Calculated properties

Compound & Symmetry & System & Method & Remark & Result \\
\hline
Nb2MoVO8 & #6 & +1% uniaxial strain along [100] & MACE-MPA-0 (machine-learned potential) & doubtful: it relaxed to a cell whose proportions differ from the given one's by over 8% & volume 12 Å³/atom \\
β1-Cu3Al & #225 & - & DFT-LDA & - & density of states within about 0.2 eV of the Fermi level 0.260 states/eV per atom; mean Fermi velocity 12.15 10⁵ m/s \\
HfZrTiSe6 & - & 2D sheet, -0.75% biaxial strain in its plane & LAK & - & electron affinity 5.2 eV \\
HfW3N4 & #65 & - & vdW-DF-C09 & - & formation energy -0.7 eV/atom \\